Calculations on the $\mathrm{Ti_{Hf}}$–$\mathrm{N_{i}}$ pair in baddeleyite-type HfO$_2$ (spin state with total moment 0 μB for defect charge -1 and 1 μB for defect charge -2, metastable form of the defect at charge -2) with r2SCAN meta-GGA (remark: one charge is never the lowest (negative U); such energies were too low in their lab check) yield an E$_{opt}$ (vertical), electron photoionization to the conduction band from charge -2 of 1.86 eV.
Calculations on a $\mathrm{B_{i}}$ center in alpha-quartz SiO$_2$ (P3$_2$21, #154) (spin state with total moment 1 μB for defect charge 0 and 0 μB for defect charge -1, metastable form of the defect at charge -1) with HISS (remark: one charge is never the lowest (negative U); a lower electronic state was found; such values missed their lab check) yield an E$_{opt}$ (vertical), electron photoionization to the conduction band from charge -1 of 4.83 eV and a vertical emission energy for radiative hole capture at charge state -1 of 4.14 eV.
Calculations on a $\mathrm{H_{i}}$ center in rock-salt MgO (μ$_{tot}$(q = +1) = 0 μB, μ$_{tot}$(q = 0) = 1 μB) with HSE06 hybrid DFT (remark: one charge is never the lowest (negative U); such energies were too low in their lab check) yield an E$_{opt}$ (vertical), electron photoionization to the conduction band from charge 0 of 4.95 eV and a vertical emission energy for radiative hole capture at charge state 0 of 1.59 eV.
With DD-r2SCAN, we obtain for S on O's site next to a vacancy of O in wurtzite ZnO (P63mc) (net spin 0 μB at charge +2 and 1 μB at charge +1, in a metastable form at charge +1) (remark: one charge is never the lowest (negative U); such values missed their lab check) an E$_{opt}$ (vertical), electron photoionization to the conduction band from charge +1 of 2.22 eV and a vertical emission energy for radiative hole capture at charge state +1 of 1.13 eV.
With HSE06 hybrid DFT, we obtain for a $\mathrm{Ta_{Al}}$ center in 2H-AlN (μ$_{tot}$(q = 0) = 2 μB, μ$_{tot}$(q = -1) = 3 μB) (remark: such energies were too low in their lab check) an E$_{opt}$ (vertical), electron photoionization to the conduction band from charge -1 of 1.49 eV and a vertical emission energy for radiative hole capture at charge state -1 of 4.11 eV.
Calculations on a $\mathrm{Be_{Ga}}$ center in beta-Ga$_2$O$_3$ (C2/m, #12) (Ga site with O coordination number 4 and average bond distance 1.84 Å, supercell moment 2 μB for charge +1, 1 μB for charge 0) with HISS (remark: the same atoms are lower as another defect; the host also self-traps holes; such values missed their lab check) yield a vertical optical ionization energy, hole to the valence band, initial charge state +1 of 2.74 eV.
With r2SCAN meta-GGA, we obtain for a $\mathrm{Se_{O}}$ center in bixbyite In$_2$O$_3$ (spin state with total moment 1 μB for defect charge +3 and 0 μB for defect charge +2, metastable form of the defect at charge +3) (remark: it has rearranged away from the named sites; one charge is never the lowest (negative U); one charge would lose its carrier to a band; the host also self-traps holes; such energies were too low in their lab check) a vertical optical ionization energy, hole to the valence band, initial charge state +3 of 0.09 eV.
With r2SCAN meta-GGA, we obtain for Pd on Ga's site in zinc-blende GaAs (F-43m) (net spin 2 μB at charge -1 and 1 μB at charge -2) (remark: the spin is unsure; such energies were too low in their lab check) an E$_{opt}$ (vertical), electron photoionization to the conduction band from charge -2 of 0.16 eV and a vertical emission energy for radiative hole capture at charge state -2 of 0.80 eV.
Calculations on a $\mathrm{Fe_{Zr}}$ center in m-ZrO$_2$ (μ$_{tot}$(q = 0) = 4 μB, μ$_{tot}$(q = -1) = 5 μB) with HISS (remark: the spin is unsure; the host also self-traps holes; such values missed their lab check) yield a vertical optical ionization energy, hole to the valence band, initial charge state 0 of 2.25 eV.
Calculations on a $\mathrm{Au_{Hf}}$ center in ZrHfO$_4$ (Pc, #7) (μ$_{tot}$(q = 0) = 1 μB, μ$_{tot}$(q = -1) = 0 μB) with r2SCAN meta-GGA (remark: the host also self-traps holes; such energies were too low in their lab check) yield a vertical optical ionization energy, hole to the valence band, initial charge state 0 of 1.96 eV.
Calculations on a $\mathrm{F_{O}}$ center in sapphire (Al$_2$O$_3$) (μ$_{tot}$(q = 0) = 1 μB, μ$_{tot}$(q = -1) = 0 μB) with HSE06 hybrid DFT (remark: one charge is never the lowest (negative U); it has rearranged away from the named sites; such energies were too low in their lab check) yield an E$_{opt}$ (vertical), electron photoionization to the conduction band from charge -1 of 3.80 eV and a vertical emission energy for radiative hole capture at charge state -1 of 4.31 eV.
With DD-r2SCAN, we obtain for a $\mathrm{O_{C}}$ center in cubic diamond (C) (μ$_{tot}$(q = -1) = 1 μB, μ$_{tot}$(q = -2) = 0 μB) (remark: such values missed their lab check) an E$_{opt}$ (vertical), electron photoionization to the conduction band from charge -2 of 0.37 eV, a vertical emission energy for radiative hole capture at charge state -2 of 5.22 eV and a vertical optical ionization energy, hole to the valence band, initial charge state -1 of 5.55 eV.